Computed values

At the PBEsol level, InGa2NAsP (Cm) shows a relative energy vs. the Pm ordering with 67% heteroatomic pairs of 5.304 meV atom⁻¹.